Simulation summary

According to PET-OMat-S (machine-learned potential), ordered Hf$_{0.75}$Zr$_{0.25}$N in Pm-3m has a G$_H$ of 133.8 GPa, a Young's modulus (Voigt–Reuss–Hill average) of 340.9 GPa, an ω$_{max}$(Γ) of the simulation cell of 496.7 cm^-1, a mixing enthalpy with respect to Fm-3m ZrN and Fm-3m HfN of 1.206 meV atom⁻¹, a Poisson's ratio ν$_H$ in the Hill approximation of 0.274 and an aggregate compressional wave velocity V$_P$ of 5.976 km s⁻¹.